W2C (space group P-31m, no. 162), N trapped at a vacancy of W, N next to 5 W and 2 C; r2SCAN+rVV10 on rescaled r2SCAN geometries (remark: not checked against measurements; the lowest interstitial has a host atom off its site, which may take a high barrier to reach; in the undisturbed crystal it would dissolve less, bind to vacancies more strongly and perhaps move faster); binding energy of interstitial N to the vacancy (positive if they attract, without zero-point energy) 0.96 eV; binding energy of interstitial N to the vacancy (positive if they attract, with zero-point energy from r2SCAN) 0.96 eV
IrO2 (space group P42/mnm), N trapped at a vacancy of Ir, N next to 1 O, host O displaced off the lattice sites; PBEsol on rescaled r2SCAN geometries (remark: not checked against measurements); binding energy of interstitial N to the vacancy (positive if they attract, without zero-point energy) 2.66 eV; binding energy of interstitial N to the vacancy (positive if they attract, with zero-point energy from r2SCAN) 2.64 eV